DFT results

According to PBEsol, Ca₄YSe₅ [I4/m] has a mean atomic volume of 24.5 Å³ per atom.